First-principles data

* Hf2KO6Sc (I-42m): GGA-PBEsol density 7.166 g/cm³, mean distance to the nearest neighbour 2.141 Å, lattice constant a 5.507 Å, lattice constant c 8.205 Å, mean distance from the Hf site to its 6 nearest neighbours 2.070 Å
* RuNiSi2 (P21): GGA-PBEsol lattice constant a 4.559 Å, lattice constant b 4.602 Å, lattice constant c 4.560 Å, density 7.495 g/cm³, mean distance to the nearest neighbour 2.368 Å, β of the conventional cell 90.03 °
* YSc2N3 (C2/m): rev-vdW-DF2 (remark: doubtful: it includes the strain energy of another functional's geometry) formation energy -2.02 eV per atom
* HfZrN2F2 (P-4m2), +1% uniaxial strain along [110]: GW (G0W0@PBE) calculated band gap 4.70 eV